Simulation summary

Boltzmann equation in the hybrid HSE06 predicts that Li4MnGeO6 [C2] (temperature: 300) has a mean relative phonon linewidth at room temperature (HSE06) of 3.3 % and a proportion of lattice thermal conductivity due to interband phonon tunnelling at room temperature (Boltzmann transport, HSE06) of 9.67 %.
Boltzmann equation in the hybrid HSE06 predicts that Rb2Cu2SnTe4 [C2/c] (temperature: 300) has a mean relative phonon linewidth at room temperature (HSE06) of 22.9 %.